First-principles data

hexagonal Ta₂Nb₃CN₄ (P6̄m2); GGA-PBEsol; softest optical mode frequency at q = 0 (negative if unstable): 96.19 1/cm; ρ_ph(300 K) in the ab plane: 17.62 micro-ohm cm; phonon-limited resistivity along the c axis at 300 K: 55.05 micro-ohm cm; electron-phonon interaction constant lambda: 0.226; electron mean free path at 300 K: 9.406 nm
tetragonal VB (I4₁/amd); r²SCAN; theoretical bandgap: 0.0 eV; vs observed: VB (Cmcm): band gap = 0 eV (metallic, no gap)